1. reaction Rh(CH2CHCHCH2)Cp(g) + 9 NH3(g) → Rh(s) + 9 HCN(g) + 29/2 H2(g): rev-vdW-DF2 (remark: this method missed its lab check, putting depositions too far uphill) electronic reaction energy 18.00 eV, reaction free energy with each gas at 1 bar (200 °C) 6.07 eV, reaction free energy with each gas at 1 bar (300 °C) 4.27 eV, reaction free energy with each gas at 1 bar (400 °C) 2.44 eV
2. reaction Ir(acac)(CO)2(g) + N2H4(g) → Ir(s) + 1/2 C2H4(g) + 2 HCN(g) + 4 CO(g) + 7/2 H2(g), acac: acetylacetonate: optB88-vdW//rev-vdW-DF2 (remark: this method missed its lab check, putting depositions too far uphill) electronic reaction energy 6.68 eV, reaction free energy with each gas at 1 bar (200 °C) 0.04 eV, reaction free energy with each gas at 1 bar (300 °C) -1.09 eV, reaction free energy with each gas at 1 bar (400 °C) -2.23 eV